Computed values

- SrTa7O9 (space group #123): rSCAN density of states within about 0.4 eV of the Fermi level 0.194 states/eV per atom
- Rh4Pt6NiRu (space group #2): HSE12s net magnetic moment 1.0 μB per atom
- Ca2CoI6 (space group P-31m), at 1 GPa: rev-vdW-DF2 largest spin moment on one atom 2.337 μB
- HP1-silicon disulfide (space group #14), uniaxial strain ε = -3.6% along [001]: r²SCAN+D3(BJ) computed band gap 3.5 eV